Computed values

[DFT (LDA)] Al₃CoTi₄ [Cm, #8], (010) slab, 4.5 Å film (remark: doubtful: it includes the strain energy of another functional's geometry): surface energy = 2.26 J/m²